Simulation summary

1. α-cristobalite SiO2(101) with 4.9 F per nm², ligand transfer F* + WCl6 → Cl* + WFCl5, which hands Cl to a top Si atom (originally bonded to 3 O and 1 F), 1.63 nm² cell: r2SCAN+rVV10 (remark: not checked against measurements) binding energy of the reactant on the surface before reaction (negative if bound) -0.44 eV, reaction energy from the separated reactants to the separated products 0.28 eV, energy of reaction from the isolated reactants to the adsorbed products, without desorption -0.17 eV, E$_{des}$ of the gaseous product 0.44 eV
2. OH-passivated Si(111) with one OH per outermost Si atom, etch step (*Si)3Si(OH) + H2O(g) → (*Si)2Si(OH)2 + *SiH (H2O breaking the Si-Si back bond), 1.15 nm² supercell: rev-vdW-DF2//r2SCAN+rVV10 (remark: not checked against measurements) initial-state adsorption energy E$_{ad}$ (negative for binding) -0.81 eV, ΔE$_{rxn}$ from isolated reactants to product -0.43 eV